Calculated properties

crystal  space group  system  functional  remark  computed energy gap [eV]  experiment
titanium dioxide  P4_2/nmc, no. 137  -  GW (G₀W₀@PBE)  -  3.8  TiO2 (tetragonal): band gap 3.05 eV
TaSbO5  I4mm, no. 107  at 20 GPa  PBEsol  doubtful  1.4  -
ScInN2  R-3m  +2% biaxial strain in the (10-10) plane  LDA  -  1.6  -
Ge3C2S2  P3, no. 143  -  r2SCAN  doubtful: the gap is so narrow that the bands may be crossed or inverted  0.0  -
WMoSb2I2  P-6m2, no. 187  -  LDA  -  0.0  -
In2Ga6Se5S3  P3m1, no. 156  at 1.5 GPa  RPBE+D3  -  0.9  -
molybdenum monoarsenide  P6_3/mmc, no. 194  -  r2SCAN  -  0.0  -
V2S3Se  -  2D sheet, +4% biaxial strain in its plane  HSEsol  doubtful: the run may have ended in a false, metastable or unconverged electronic or spin state  0.7  -